Calculated properties

PBE0-D3(BJ)//ωB97X-D3(BJ) run on the gas-phase dissociation SiH2(SMe) → SiH(SMe) + H (remark: not checked against measurements) finished: dissociation energy at 0 K = 2.28 eV
r²SCAN-D4//ωB97X-D3(BJ) run on gas-phase dissociation ZnMe(nBu) → ZnMe + nBu (remark: not checked against measurements) finished: dissociation energy at 0 K = 2.70 eV
ωB97M-V//ωB97X-D3(BJ) run on gas-phase dissociation Pt(MeCp)Me → Pt(MeCp) + CH3 (remark: not checked against measurements; a ground state's spin is unsure) finished: dissociation energy at 0 K = 2.90 eV
CCSD(T)//ωB97X-D3(BJ) run on gas-phase dissociation Zr(OtBu) → Zr + OtBu (remark: not checked against measurements; an atom's spin-orbit lowering may be too small) finished: dissociation energy at 0 K = 5.12 eV
r²SCAN-D4//ωB97X-D3(BJ) run on MoOF2 → MoF2 + O (gas phase) (remark: not checked against measurements) finished: dissociation energy at 0 K = 6.88 eV
ωB97M-V//ωB97X-D3(BJ) run on cleavage of the Ru(CO)4–C2H4 bond in gas-phase Ru(C2H4)(CO)4 (remark: not checked against measurements) finished: dissociation energy at 0 K = 1.24 eV
CCSD(T)//ωB97X-D3(BJ) run on gas-phase dissociation LaMeCl2 → LaCl2 + CH3 (remark: not checked against measurements) finished: dissociation energy at 0 K = 2.76 eV
B2GP-PLYP-D3(BJ)//ωB97X-D3(BJ) run on gas-phase dissociation TiF4(SMe2) → TiF4 + Me2S (remark: not checked against measurements) finished: dissociation energy at 0 K = 0.59 eV
r²SCAN-D4//ωB97X-D3(BJ) run on gas-phase dissociation MoCl3(OMe) → MoCl2(OMe) + Cl (remark: not checked against measurements) finished: dissociation energy at 0 K = 3.59 eV
r²SCAN-D4//ωB97X-D3(BJ) run on gas-phase dissociation AlMe3(PH3) → AlMe3 + PH3 (remark: not checked against measurements) finished: dissociation energy at 0 K = 0.45 eV
r²SCAN-D4//ωB97X-D3(BJ) run on gas-phase dissociation SnMeI2 → SnMeI + I (remark: not checked against measurements) finished: dissociation energy at 0 K = 1.61 eV
PBE0-D3(BJ)//ωB97X-D3(BJ) run on Te(CF3)Cl → Te(CF3) + Cl (gas phase) (remark: not checked against measurements) finished: dissociation energy at 0 K = 2.59 eV
B2GP-PLYP-D3(BJ)//ωB97X-D3(BJ) run on gas-phase dissociation thd → (CH3)3CCCHC(O)C(CH3)3 + O, parent molecule: the neutral radical of the 2,2,6,6-tetramethyl-3,5-heptanedionato ligand (remark: not checked against measurements) finished: dissociation energy at 0 K = 5.21 eV
CCSD(T)//ωB97X-D3(BJ) run on gas-phase dissociation GeMe2F2 → GeMe2F + F (remark: not checked against measurements) finished: dissociation energy at 0 K = 5.82 eV
B2GP-PLYP-D3(BJ)//ωB97X-D3(BJ) run on the gas-phase dissociation GaH(OMe) → GaH + OCH3 (remark: not checked against measurements) finished: dissociation energy at 0 K = 2.42 eV
PBE0-D3(BJ)//ωB97X-D3(BJ) run on CCl2Br2 → CCl2Br + Br (gas phase) (remark: not checked against measurements) finished: dissociation energy at 0 K = 2.14 eV
B2GP-PLYP-D3(BJ)//ωB97X-D3(BJ) run on BHFCl → BHCl + F (gas phase) (remark: not checked against measurements) finished: dissociation energy at 0 K = 7.16 eV
B2GP-PLYP-D3(BJ)//ωB97X-D3(BJ) run on gas-phase dissociation Mo(MeCp)(NO) → Mo(NO) + MeCp (remark: not checked against measurements; a ground state's spin is unsure; spin-contaminated) finished: dissociation energy at 0 K = 3.80 eV
PBE0-D3(BJ)//ωB97X-D3(BJ) run on gas-phase dissociation CoCp(CO)(NH3) → CoCp(CO) + NH3 (remark: not checked against measurements; the double hybrid and the other functionals disagree; a ground state's spin is unsure) finished: dissociation energy at 0 K = 0.52 eV
ωB97M-V//ωB97X-D3(BJ) run on cleavage of the GeCl3–OAc bond in gas-phase GeCl3(OAc) (remark: not checked against measurements) finished: dissociation energy at 0 K = 3.80 eV
B2GP-PLYP-D3(BJ)//ωB97X-D3(BJ) run on gas-phase dissociation AsMe2(NHMe) → AsMe(NHMe) + CH3 (remark: not checked against measurements) finished: dissociation energy at 0 K = 2.52 eV
CCSD(T)//ωB97X-D3(BJ) run on cleavage of the GaCl2–AsH3 bond in gas-phase GaCl2(AsH3) (remark: not checked against measurements) finished: dissociation energy at 0 K = 0.33 eV
r²SCAN-D4//ωB97X-D3(BJ) run on cleavage of the SiH2–C2H4 bond in gas-phase SiH2(C2H4) (remark: not checked against measurements) finished: dissociation energy at 0 K = 2.20 eV
PBE0-D3(BJ)//ωB97X-D3(BJ) run on gas-phase dissociation HNEtMe → NEtMe + H, parent molecule: ethylmethylamine (remark: not checked against measurements) finished: dissociation energy at 0 K = 3.77 eV